Calculated properties

## bare α-Al2O3(0001), ordered monolayer of the thiol C11H22S (R-SH → RS* + H*, R = undec-10-enyl, H* on a surface anion), 2.56 molecules per nm², 1 per cell
rev-vdW-DF2 results
remark: not checked against measurements
energy change per molecule on reaction of the gas with the uncoated surface (negative if energy is released): -2.30 eV
reaction energy per unit area relative to the uncoated surface and gas-phase molecules (negative = favorable): -5.9 eV/nm²

## MoSi2 [I4/mmm], Mn on Mo's site at the stacking fault on (110), with a shift of 1/4[1-11]
PBEsol on r2SCAN geometries results
remark: not checked against measurements; the guest's magnetic state differs between sites; this method finds another magnetic state
E_seg at the site nearest the fault plane, negative for binding: -0.211 eV

## the reaction 2 Ni(CO)4(g) + 3 SiH2I2(g) → Ni2Si(s) + 2 SiHI3(g) + 8 CO(g) + 2 H2(g)
r2SCAN+rVV10//rev-vdW-DF2 results
remark: this method missed its lab check, putting depositions too far uphill
reaction energy (electronic): 4.15 eV
Gibbs reaction energy at 200 °C, all gases at 1 bar each: -0.58 eV
Gibbs reaction energy at 300 °C, all gases at 1 bar each: -1.47 eV
Gibbs reaction energy at 400 °C, all gases at 1 bar each: -2.36 eV

## amorphous InGaZnO4 cooled from the melt at 3 K/ps, O atom (bonded to 1 In, 1 Ga and 1 Zn; 3.16 Å from the defect) at an O vacancy holding one H (charge +1; as H on metal; the missing O was bonded to 3 In; nearest metals In at 2.1 Å, In at 2.1 Å, In at 2.2 Å, Zn at 2.9 Å and Ga at 3.4 Å)
LAK on r2SCAN geometries results
remark: such values missed their lab check; a learned potential made the glass
electric quadrupole coupling constant C_Q of the O-17 nucleus: 3.78 MHz

## Ir(EtCp)(chd) adsorbed on Ir(111), chd: 1,3-cyclohexadiene
optB88-vdW//rev-vdW-DF2 results
remark: the same calculation in rev-vdW-DF2 missed its lab check on binding energies
adsorption Gibbs free energy ΔG_ads(T, p) at T = 200 °C and p = 10 Pa, harmonic approximation: 0.02 eV
adsorption Gibbs free energy ΔG_ads(T, p) at T = 300 °C and p = 10 Pa, harmonic approximation: 0.32 eV
adsorption Gibbs free energy ΔG_ads(T, p) at T = 400 °C and p = 10 Pa, harmonic approximation: 0.62 eV

## NiSi(010) (clean surface, Pnma indexing, b = shortest axis), surface Ni atom (bonded to 4 Si, and to Cl and Ta of the adsorbate; 0.3 Å above the adsorbate-free surface's top heavy atom) beside intact adsorbed TaCl5, at a coverage of 0.89/nm²
r2SCAN+rVV10 results
remark: the thin slab distorts; the surface is metastable, as it has a lower form; at best metastable, as a reacted form is lower
Ni-Si bond length (min): 2.26 Å
longest Ni–Si bond length: 2.40 Å
surface–adsorbate Ni–Cl bond length: 2.26 Å
surface–adsorbate Ni–Ta bond length: 2.92 Å

## Ce-substituted InGaZnO4 (R3m, 25% of the In sublattice, 3.1×10²¹ cm⁻³), Ga and Zn on separate crystal planes, periodically arranged neutral dopants, cell fixed to the undoped r2SCAN one, spin-orbit interaction omitted
r2SCAN meta-GGA results
remark: not checked against measurements; dopant states pin the Fermi level, so the carrier count is an estimate
host-core-aligned shift of the valence band maximum (VBM) with doping: 0.001 eV
Bloch spectral weight of the VB edge: 98 %
VBM weight on Ce: 0.3 %
Ev(minority spin) − Ev(majority spin): 0.001 eV
ΔE_CBM (doped minus undoped, host cores aligned): 0.301 eV
unfolded spectral weight of the conduction band minimum: 87 %

## gaseous BCl2(NH2), name: aminodichloroborane
r2SCAN-D4//ωB97X-D3(BJ) results
remark: not checked against measurements
adiabatic IP: 10.26 eV

## reaction Ti(C6H6)2(g) + 3/2 [Al(N(CH3)2)3]2(g) → Al3Ti(s) + 2 C6H6(g) + 9 CH3NCH2(g) + 9/2 H2(g)
RPBE//rev-vdW-DF2 results
remark: this method missed its lab check, putting depositions too far uphill
reaction energy (electronic): 9.77 eV
Gibbs reaction energy at 200 °C, all gases at 1 bar each: -1.50 eV
Gibbs reaction energy at 300 °C, all gases at 1 bar each: -3.50 eV
Gibbs reaction energy at 400 °C, all gases at 1 bar each: -5.50 eV

## gaseous NHBr, name: bromohydridonitrogen
ωB97M-V//ωB97X-D3(BJ) results
remark: a ground state's spin is unsure
positive-ion energy change on relaxing from the neutral's geometry: -0.29 eV

## tungsten disilicide, (2 2 -1) surface plane, C11b structure, unreconstructed, vicinal to (110), lowest-energy edge termination in PBEsol at midway chemical potentials, whose least coordinated atom is Si with 5 neighbours, with 1 more Si atom per period than the crystal and its terraces would have
DFT (PBEsol) results
remark: not checked against measurements
WF: 4.40 eV

## non-crystalline Ga-Zn oxide of metal composition Ga:Zn = 5:1, O atom (neighbours Ga at 1.86 Å (which has 5 O), Zn at 1.89 Å (3 O), Zn at 1.99 Å (4 O), Zn at 2.40 Å (4 O); 2.38 Å from the defect) at an O vacancy holding two H (charge +1; as two H on metals; the missing O was bonded to 2 Ga and 2 Zn; nearest metals Ga at 2.0 Å, Zn at 2.0 Å, Zn at 2.3 Å, Ga at 2.4 Å and Ga at 3.3 Å)
HSE06 on r2SCAN geometries results
remark: a learned potential made the glass; this form is never the stable one in HSE06
integrated s spin density within the atom's PAW sphere: 0.005 electrons
p-electron spin moment of the atom within its PAW sphere: 0.171 electrons

## single Li atom on free-standing monolayer 1H-TaS2 with one S of the top layer substituted by O, adsorption geometry, approach from the underside
rev-vdW-DF2 results
Bader charge of Li: 0.90 e
local magnetic moment on the Li atom from Hirshfeld partitioning: 0.00 μB
total magnetic moment: 0 μB
distance of closest approach between Li and S atoms: 2.40 Å
distance of closest approach between Li and Ta atoms: 3.09 Å

## amorphous HfO2 with 6.7 OH per nm², reaction O-H* + AsH3 → O-AsH2* + H2, 1.19 nm² cell, gas at 10 Pa
transition-state theory on HSE06-D3(BJ)//r2SCAN+rVV10 results
remark: r2SCAN+rVV10 missed its lab check on sticking probabilities; a lower path may exist; one patch of a glass that a learned potential made; with estimated vibrations
Arrhenius activation energy referenced to the adsorbed state at 250 °C: 2.36 eV
common logarithm of the forward reaction rate coefficient (per second, from the adsorbed state) at 250 °C: -11.0
base-10 logarithm of the reverse rate coefficient in s⁻¹ at 250 °C: 0.0
log10 of the reactive uptake coefficient at 250 °C: -20.2

## zinc-blende GaAs [F-43m], interstitial Ru, in its lowest form at each charge
DD-r2SCAN results
lowest diagonal component of the elastic dipole tensor in its principal axes, for charge state +1 and a Fermi level at the valence band edge (positive if it swells the crystal): 1.6 eV
second-largest principal value of the elastic dipole tensor Pij at q = +1 with the Fermi level at the valence band edge (positive sign for expansion): 1.6 eV
maximum principal elastic dipole, charge +1, EF − E_VBM = 0 (positive for expansion): 7.4 eV

## Cu in place of one Mo atom 1.5 Å below the Si-terminated Mo3Si(110) surface, Cu relaxes off the site
rev-vdW-DF2 results
remark: this method missed its lab check on pure metals
formation energy of substitutional Cu on the Mo site (referenced to the elemental solids): 1.26 eV
ΔE_seg (this site minus the equivalent site at 4.1 Å depth): -0.47 eV